Computed values

1. amorphous Al2O3 with a surface OH density of 7.2 nm⁻², surface Al atom (bonded to 4 O, and to N of the adsorbate; 1.7 Å below the adsorbate-free surface's top heavy atom) beside intact adsorbed SiMe3(NMe2), areal coverage of 0.90 per square nanometer: HSE06 ΔSCF on r²SCAN+rVV10 geometries (remark: its lab check passed, but had no case like this; one small patch, and a learned potential made the glass; the surface is metastable, as it has a lower form; its calibration, in a metal, may not carry over) Al 2p3/2 XPS binding energy referred to the vacuum level of the surface before adsorption and calibrated to a single measured peak 79.89 eV
2. non-crystalline In-Ga oxide of metal composition In:Ga = 2:1, O atom (bonded to 4 In at 2.08 to 2.42 Å), sample 1, generated by quenching, no defect introduced: LAK on r²SCAN geometries (remark: such values missed their lab check; a learned potential made the glass) nuclear quadrupole coupling constant C_Q of ¹⁷O 2.80 MHz